Calculations on the aqueous cleavage of the Zr-O bond of Zr(OH)3-OZr(OH)3 (a cluster model of ZrO2) by H3PO4 (4 further explicit waters, etchant at 1 mol/L, a path on which the metal first binds the new group) with ωB97M-V/C-PCM//B3LYP-D4 (remark: this method missed its lab check; includes the metal's uptake of water; the metal may hold too few waters; forms with a further bridge, which can be much lower, were left out) yield a Gibbs energy of the reactant complex relative to the separated reactants (25 °C) of -163.9 kJ/mol, a Gibbs energy of the first transition state relative to the separated reactants (Zr-O forms, 25 °C) of -130.6 kJ/mol, a Gibbs energy of the first intermediate relative to the separated reactants (with the bond whole and a new group other than water on the metal, 25 °C) of -170.5 kJ/mol, a Gibbs energy of the second intermediate relative to the separated reactants (with the bond whole and a new group other than water on the metal, 25 °C) of -113.6 kJ/mol, a Gibbs energy of the third transition state relative to the separated reactants (Zr-O breaks, 25 °C) of -84.4 kJ/mol and a Gibbs energy of the product complex relative to the separated reactants (25 °C) of -143.6 kJ/mol. With r2SCAN-D4/SMD//B3LYP-D4, we obtain for the aqueous cleavage of the Sn-O bond of Sn(OH)3-OIn(OH)2(H2O) (a cluster model of an oxide of In, Ga, Zn or Sn, such as IGZO or ITO) by oxalic acid (1 M etchant, 3 more waters treated explicitly, bond from the metal to the incoming group forms first) (remark: this method missed its lab check; includes the metal's uptake of water; the metal may hold too few waters; forms with a further bridge, which can be much lower, were left out) a Gibbs energy of the reactant complex relative to the separated reactants (25 °C) of -59.5 kJ/mol, a Gibbs energy of the first transition state relative to the separated reactants (Sn-O forms, 25 °C) of -52.9 kJ/mol, a Gibbs energy of the intermediate relative to the separated reactants (with the bond whole and a new group other than water on the metal, 25 °C) of -116.7 kJ/mol, a Gibbs energy of the second transition state relative to the separated reactants (Sn-O breaks and H transfer, 25 °C) of -49.7 kJ/mol and a Gibbs energy of the product complex relative to the separated reactants (25 °C) of -102.3 kJ/mol. With ωB97M-V/SMD//B3LYP-D4, we obtain for the oxidation of the Si–H bond in the silicon cluster model SiH(SiH3)2–H by aqueous H2O2 (1 further explicit water, etchant at 1 mol/L, multistep oxidation) (remark: this method missed its lab check) a Gibbs energy of the reactant complex relative to the separated reactants (25 °C) of 30.5 kJ/mol, a Gibbs energy of the first transition state relative to the separated reactants (Si-O forms, 25 °C) of 139.8 kJ/mol, a Gibbs energy of the intermediate relative to the separated reactants (adduct, 25 °C) of 134.8 kJ/mol, a Gibbs energy of the second transition state relative to the separated reactants (H-O forms, Si-H breaks and O-O breaks, 25 °C) of 154.7 kJ/mol and a Gibbs energy of the product complex relative to the separated reactants (25 °C) of -387.0 kJ/mol. With ωB97M-V/SMD//B3LYP-D4, we obtain for the rupture of the Si–N linkage of SiH(OH)2–NHSiH3 (a molecular model of silicon nitride) by H3PO4 and H3O⁺ acting together in water (extra explicit H2O: 3, etchant: 1 mol/L, preassociated, mechanism: associative) (remark: this method missed its lab check) a Gibbs energy of the reactant complex relative to the separated reactants (25 °C) of 19.7 kJ/mol, a Gibbs energy of the first transition state relative to the separated reactants (Si-O forms and H transfer, 25 °C) of 20.6 kJ/mol, a Gibbs energy of the intermediate relative to the separated reactants (adduct, 25 °C) of 2.8 kJ/mol, a Gibbs energy of the second transition state relative to the separated reactants (Si-N breaks, 25 °C) of 12.3 kJ/mol and a Gibbs energy of the product complex relative to the separated reactants (25 °C) of -48.7 kJ/mol. Calculations on aqueous Ge–Si hydrolysis (cluster: GeH(SiH3)(OH)-SiH3, model for: SiGe, reagent: H2O, assisting species: H3PO4) (3 additional explicit water molecules, 1 M etchant, direct pathway without adduct formation) with PBE0-D3(BJ)/SMD//B3LYP-D4 (remark: this method missed its lab check) yield a Gibbs energy of the reactant complex relative to the separated reactants (25 °C) of 18.0 kJ/mol, a Gibbs energy of the first transition state relative to the separated reactants (Ge-O forms, Ge-Si breaks and H transfer, 25 °C) of 161.7 kJ/mol, a Gibbs energy of the first intermediate relative to the separated reactants (with the bond broken and a new group on the center, 25 °C) of 156.8 kJ/mol, a Gibbs energy of the second intermediate relative to the separated reactants (with the bond broken and a new group on the center, 25 °C) of 159.2 kJ/mol and a Gibbs energy of the product complex relative to the separated reactants (25 °C) of 3.2 kJ/mol. With ωB97M-V/SMD//B3LYP-D4, we obtain for the OH⁻-induced splitting of the Si–N bond of the water-solvated silicon nitride cluster Si(NH2)3-NH2 (microsolvated by 6 extra waters, 1 mol/L etchant, associative route) (remark: this method missed its lab check) a Gibbs energy of the reactant complex relative to the separated reactants (25 °C) of 17.1 kJ/mol, a Gibbs energy of the first transition state relative to the separated reactants (Si-O forms, 25 °C) of 54.3 kJ/mol, a Gibbs energy of the first intermediate relative to the separated reactants (adduct, 25 °C) of 26.4 kJ/mol, a Gibbs energy of the second intermediate relative to the separated reactants (adduct, 25 °C) of 5.4 kJ/mol, a Gibbs energy of the third intermediate relative to the separated reactants (adduct, 25 °C) of 9.1 kJ/mol and a Gibbs energy of the product complex relative to the separated reactants (25 °C) of -48.2 kJ/mol. With ωB97M-V/C-PCM//B3LYP-D4, we obtain for the Si–Si oxidation reaction between the HO2⁻ anion and the SiF3–SiH2F molecular cluster model of silicon in water (3 extra explicit H2O, [etchant] = 1 M, multistep oxidation pathway) (remark: this method missed its lab check) a Gibbs energy of the reactant complex relative to the separated reactants (25 °C) of 18.0 kJ/mol, a Gibbs energy of the first transition state relative to the separated reactants (Si-O forms and 2 H transfers, 25 °C) of 19.5 kJ/mol, a Gibbs energy of the first intermediate relative to the separated reactants (adduct, 25 °C) of -90.7 kJ/mol, a Gibbs energy of the second transition state relative to the separated reactants (Si-O forms, Si-O breaks and H transfer, 25 °C) of -43.9 kJ/mol, a Gibbs energy of the second intermediate relative to the separated reactants (with the bond whole, 25 °C) of -82.0 kJ/mol and a Gibbs energy of the third transition state relative to the separated reactants (Si-O forms, Si-Si breaks, O-O breaks and H transfer, 25 °C) of -50.4 kJ/mol. With PBE0-D3(BJ)/SMD//B3LYP-D4, we obtain for the Si-Si bond oxidation of SiH3-SiH3 (silicon cluster model) by H2O2 in aqueous solution (1 mol/L etchant, direct one-step oxidation, no extra explicit H2O) (remark: this method missed its lab check) a Gibbs energy of the reactant complex relative to the separated reactants (25 °C) of 21.9 kJ/mol, a Gibbs energy of the transition state relative to the separated reactants (2 Si-O bonds form, Si-Si breaks and O-O breaks, 25 °C) of 162.7 kJ/mol and a Gibbs energy of the product complex relative to the separated reactants (25 °C) of -464.5 kJ/mol. Calculations on cleavage of the Ge–O bond in Ge(OH)3-OH by H2O2 in aqueous solution without breaking the O-O bond of H2O2 (microsolvated by 3 extra waters, 1 mol/L etchant, associative route) with LC-ωPBE-D3(BJ)/SMD//B3LYP-D4 (remark: this method missed its lab check) yield a Gibbs energy of the reactant complex relative to the separated reactants (25 °C) of 24.2 kJ/mol and a Gibbs energy of the third intermediate relative to the separated reactants (adduct, 25 °C) of 46.0 kJ/mol. With ωB97M-V/SMD//B3LYP-D4, we obtain for the aqueous cleavage of the B-O bond of BF2-OSi(OH)3 (a cluster model of borosilicate glass) by F⁻ with NH4⁺ (extra explicit H2O: 3, etchant: 1 mol/L, preassociated, mechanism: associative) (remark: this method missed its lab check) a Gibbs energy of the reactant complex relative to the separated reactants (25 °C) of 12.2 kJ/mol, a Gibbs energy of the intermediate relative to the separated reactants (adduct, 25 °C) of -51.4 kJ/mol, a Gibbs energy of the second transition state relative to the separated reactants (B-F forms, B-O breaks and H transfer, 25 °C) of 30.5 kJ/mol and a Gibbs energy of the product complex relative to the separated reactants (25 °C) of -67.3 kJ/mol. Calculations on NH2O⁻ etching of the Si–As bond of SiH2(OH)–AsH2 in water, a cluster representation of arsenic-doped silicon (microsolvated by 3 extra waters, 1 mol/L etchant, associative route) with PBE0-D3(BJ)/SMD//B3LYP-D4 (remark: this method missed its lab check) yield a Gibbs energy of the reactant complex relative to the separated reactants (25 °C) of -20.0 kJ/mol, a Gibbs energy of the first transition state relative to the separated reactants (Si-O forms, 25 °C) of 16.4 kJ/mol, a Gibbs energy of the first intermediate relative to the separated reactants (adduct, 25 °C) of -7.4 kJ/mol, a Gibbs energy of the second intermediate relative to the separated reactants (with the bond broken and a new group on the center, 25 °C) of -23.4 kJ/mol, a Gibbs energy of the third transition state relative to the separated reactants (H transfer, 25 °C) of -15.6 kJ/mol and a Gibbs energy of the product complex relative to the separated reactants (25 °C) of -60.6 kJ/mol. With ωB97M-V/C-PCM//B3LYP-D4, we obtain for Sc–N bond cleavage in Sc(OH)2(H2O)-NHSc(OH)2(H2O) (a cluster model of ScN) by H3PO4 in aqueous solution (1 M etchant, 3 more waters treated explicitly, bond from the metal to the incoming group forms first) (remark: this method missed its lab check; includes the metal's uptake of water; the metal may hold too few waters; forms with a further bridge, which can be much lower, were left out) a Gibbs energy of the reactant complex relative to the separated reactants (25 °C) of -120.9 kJ/mol, a Gibbs energy of the first transition state relative to the separated reactants (Sc-O forms, 25 °C) of -120.2 kJ/mol, a Gibbs energy of the intermediate relative to the separated reactants (with the bond whole and a new group other than water on the metal, 25 °C) of -170.5 kJ/mol and a Gibbs energy of the second transition state relative to the separated reactants (Sc-N breaks and H transfer, 25 °C) of -105.4 kJ/mol. With ωB97M-V/C-PCM//B3LYP-D4, we obtain for Si–N bond cleavage by F⁻ in the silicon nitride cluster model Si(OH)3-NHSiH3 in aqueous solution (microsolvated by 4 extra waters, 1 mol/L etchant, associative route) (remark: this method missed its lab check) a Gibbs energy of the reactant complex relative to the separated reactants (25 °C) of 5.1 kJ/mol, a Gibbs energy of the first transition state relative to the separated reactants (Si-F forms, 25 °C) of 37.4 kJ/mol, a Gibbs energy of the first intermediate relative to the separated reactants (adduct, 25 °C) of 17.7 kJ/mol, a Gibbs energy of the second transition state relative to the separated reactants (H transfer, 25 °C) of 55.2 kJ/mol, a Gibbs energy of the second intermediate relative to the separated reactants (adduct, 25 °C) of 46.5 kJ/mol and a Gibbs energy of the third intermediate relative to the separated reactants (adduct, 25 °C) of 37.5 kJ/mol. With r2SCAN-D4/SMD//B3LYP-D4, we obtain for the aqueous cleavage of the Si-O bond of Si(OH)3-OH by H3PO4 (no further explicit waters, etchant at 1 mol/L, associative path) (remark: this method missed its lab check) a Gibbs energy of the reactant complex relative to the separated reactants (25 °C) of 10.1 kJ/mol, a Gibbs energy of the first transition state relative to the separated reactants (Si-O forms and H transfer, 25 °C) of 52.4 kJ/mol, a Gibbs energy of the first intermediate relative to the separated reactants (adduct, 25 °C) of 33.7 kJ/mol, a Gibbs energy of the second intermediate relative to the separated reactants (adduct, 25 °C) of 31.4 kJ/mol, a Gibbs energy of the second transition state relative to the separated reactants (Si-O breaks, 25 °C) of 33.9 kJ/mol and a Gibbs energy of the product complex relative to the separated reactants (25 °C) of -0.5 kJ/mol. With ωB97M-V/SMD//B3LYP-D4, we obtain for the aqueous cleavage of the Si-O bond of Si(SiH3)3-OH (a cluster model of silicon) by OH⁻ (3 further explicit waters, etchant at 1 mol/L, associative path) (remark: this method missed its lab check) a Gibbs energy of the reactant complex relative to the separated reactants (25 °C) of -18.0 kJ/mol, a Gibbs energy of the first transition state relative to the separated reactants (Si-O forms and H transfer, 25 °C) of 32.3 kJ/mol, a Gibbs energy of the intermediate relative to the separated reactants (adduct, 25 °C) of 10.9 kJ/mol, a Gibbs energy of the second transition state relative to the separated reactants (Si-O breaks, 25 °C) of 34.4 kJ/mol and a Gibbs energy of the product complex relative to the separated reactants (25 °C) of -14.6 kJ/mol. Calculations on the aqueous cleavage of the B-O bond of BF2-OSi(OH)3 (a cluster model of borosilicate glass) by HO2⁻ (keeping its O-O bond) (3 further explicit waters, etchant at 1 mol/L, associative path) with PBE0-D3(BJ)/SMD//B3LYP-D4 (remark: this method missed its lab check) yield a Gibbs energy of the reactant complex relative to the separated reactants (25 °C) of -28.7 kJ/mol, a Gibbs energy of the first intermediate relative to the separated reactants (adduct, 25 °C) of -111.6 kJ/mol, a Gibbs energy of the second intermediate relative to the separated reactants (adduct, 25 °C) of -46.4 kJ/mol and a Gibbs energy of the product complex relative to the separated reactants (25 °C) of -100.6 kJ/mol. Calculations on aqueous cleavage of the Si-C bond of SiF3-CH2SiH3 (a cluster model of SiC or SiCO) by two HF molecules (extra explicit H2O: 3, etchant: 1 mol/L, preassociated, mechanism: associative) with ωB97M-V/C-PCM//B3LYP-D4 (remark: this method missed its lab check) yield a Gibbs energy of the reactant complex relative to the separated reactants (25 °C) of 37.4 kJ/mol, a Gibbs energy of the first transition state relative to the separated reactants (Si-F forms and H transfer, 25 °C) of 53.7 kJ/mol, a Gibbs energy of the intermediate relative to the separated reactants (adduct, 25 °C) of 45.4 kJ/mol, a Gibbs energy of the second transition state relative to the separated reactants (Si-F forms, Si-C breaks and H transfer, 25 °C) of 155.1 kJ/mol and a Gibbs energy of the product complex relative to the separated reactants (25 °C) of -68.8 kJ/mol. With LC-ωPBE-D3(BJ)/SMD//B3LYP-D4, we obtain for aqueous-phase Si-N cleavage by HF + HCl in Si(NHSiH3)F2-NHSiH3 (SiN cluster model) (extra explicit H2O: 3, etchant: 1 mol/L, preassociated, mechanism: associative) (remark: this method missed its lab check) a Gibbs energy of the reactant complex relative to the separated reactants (25 °C) of 28.3 kJ/mol, a Gibbs energy of the first transition state relative to the separated reactants (Si-F forms and H transfer, 25 °C) of 44.3 kJ/mol, a Gibbs energy of the first intermediate relative to the separated reactants (adduct, 25 °C) of -11.8 kJ/mol, a Gibbs energy of the second intermediate relative to the separated reactants (adduct, 25 °C) of -11.5 kJ/mol, a Gibbs energy of the second transition state relative to the separated reactants (2 H transfers, 25 °C) of 0.1 kJ/mol and a Gibbs energy of the third intermediate relative to the separated reactants (adduct, 25 °C) of -11.3 kJ/mol. Calculations on Si–H bond cleavage in SiH2(OH)-H by HF2⁻ in aqueous solution (microsolvated by 3 extra waters, 1 mol/L etchant, associative route) with DLPNO-CCSD(T)/CBS//B3LYP-D4 plus ωB97M-V/SMD solvation (remark: this method missed its lab check) yield a Gibbs energy of the reactant complex relative to the separated reactants (25 °C) of 19.4 kJ/mol, a Gibbs energy of the first transition state relative to the separated reactants (Si-F forms, 25 °C) of 45.1 kJ/mol, a Gibbs energy of the intermediate relative to the separated reactants (adduct, 25 °C) of 32.6 kJ/mol, a Gibbs energy of the second transition state relative to the separated reactants (Si-H breaks and H transfer, 25 °C) of 60.0 kJ/mol and a Gibbs energy of the product complex relative to the separated reactants (25 °C) of -94.0 kJ/mol. Calculations on cleavage of the Ge–O bond in GeH3-OH by OH⁻ in aqueous solution (microsolvated by 3 extra waters, 1 mol/L etchant, associative route) with ωB97M-V/SMD//B3LYP-D4 (remark: this method missed its lab check) yield a Gibbs energy of the reactant complex relative to the separated reactants (25 °C) of 15.1 kJ/mol, a Gibbs energy of the first transition state relative to the separated reactants (Ge-O forms and H transfer, 25 °C) of 39.1 kJ/mol, a Gibbs energy of the intermediate relative to the separated reactants (adduct, 25 °C) of 30.9 kJ/mol, a Gibbs energy of the second transition state relative to the separated reactants (Ge-O breaks and H transfer, 25 °C) of 39.1 kJ/mol and a Gibbs energy of the product complex relative to the separated reactants (25 °C) of 13.7 kJ/mol. With ωB97M-V/C-PCM//B3LYP-D4, we obtain for the aqueous cleavage of the Si-N bond of Si(OH)2F-NHSiH3 (a cluster model of silicon nitride) by HO2⁻ (keeping its O-O bond) (3 further explicit waters, etchant at 1 mol/L, associative path) (remark: this method missed its lab check) a Gibbs energy of the reactant complex relative to the separated reactants (25 °C) of -25.2 kJ/mol, a Gibbs energy of the first transition state relative to the separated reactants (Si-O forms, 25 °C) of -0.7 kJ/mol, a Gibbs energy of the first intermediate relative to the separated reactants (adduct, 25 °C) of -22.9 kJ/mol, a Gibbs energy of the second intermediate relative to the separated reactants (adduct, 25 °C) of 9.5 kJ/mol, a Gibbs energy of the third transition state relative to the separated reactants (Si-N breaks, 25 °C) of 10.4 kJ/mol and a Gibbs energy of the product complex relative to the separated reactants (25 °C) of -44.5 kJ/mol. Calculations on the aqueous oxidation of the Si-C bond in Si(OH)F2-CH2SiH3, a cluster model of SiC or SiCO, by the HO2⁻ anion (3 extra explicit H2O, [etchant] = 1 M, multistep oxidation pathway) with DLPNO-CCSD(T)/CBS//B3LYP-D4 plus ωB97M-V/SMD solvation (remark: this method missed its lab check) yield a Gibbs energy of the reactant complex relative to the separated reactants (25 °C) of -24.1 kJ/mol, a Gibbs energy of the first transition state relative to the separated reactants (Si-O forms, 25 °C) of 15.0 kJ/mol, a Gibbs energy of the intermediate relative to the separated reactants (adduct, 25 °C) of -17.7 kJ/mol, a Gibbs energy of the second transition state relative to the separated reactants (C-O forms, Si-C breaks and O-O breaks, 25 °C) of 67.6 kJ/mol and a Gibbs energy of the product complex relative to the separated reactants (25 °C) of -352.8 kJ/mol. Calculations on the aqueous cleavage of the Si-O bond of SiF-O at a corner of the prism Si6O9, on the edge between its two triangles, whose other corners bear H (a cluster model of SiO2) by acid hydrolysis with H3O⁺ (microsolvated by 3 extra waters, 1 mol/L etchant, associative route) with ωB97M-V/SMD//B3LYP-D4 (remark: this method missed its lab check; probably too high, as the hydronium must stay beside the bond) yield a Gibbs energy of the reactant complex relative to the separated reactants (25 °C) of 38.7 kJ/mol, a Gibbs energy of the first transition state relative to the separated reactants (Si-O forms, 25 °C) of 72.4 kJ/mol, a Gibbs energy of the first intermediate relative to the separated reactants (adduct, 25 °C) of 68.4 kJ/mol, a Gibbs energy of the second transition state relative to the separated reactants (Si-O forms, 25 °C) of 92.3 kJ/mol, a Gibbs energy of the second intermediate relative to the separated reactants (adduct, 25 °C) of 86.6 kJ/mol and a Gibbs energy of the third intermediate relative to the separated reactants (adduct, 25 °C) of 95.7 kJ/mol. With r2SCAN-D4/SMD//B3LYP-D4, we obtain for Ti–O bond cleavage in Ti(OH)F2-OTi(OH)3 (a cluster model of TiO2) by HF2⁻ in aqueous solution (1 M etchant, 3 more waters treated explicitly, bond from the metal to the incoming group forms first) (remark: this method missed its lab check; includes the metal's uptake of water; the metal may hold too few waters; forms with a further bridge, which can be much lower, were left out) a Gibbs energy of the reactant complex relative to the separated reactants (25 °C) of -42.9 kJ/mol, a Gibbs energy of the first transition state relative to the separated reactants (Ti-F forms and H transfer, 25 °C) of -17.3 kJ/mol, a Gibbs energy of the first intermediate relative to the separated reactants (with the bond whole and a new group other than water on the metal, 25 °C) of -66.7 kJ/mol, a Gibbs energy of the second transition state relative to the separated reactants (Ti-F forms, 25 °C) of -38.7 kJ/mol, a Gibbs energy of the second intermediate relative to the separated reactants (with the bond whole and a new group other than water on the metal, 25 °C) of -92.6 kJ/mol and a Gibbs energy of the third transition state relative to the separated reactants (2 H transfers, 25 °C) of -35.1 kJ/mol.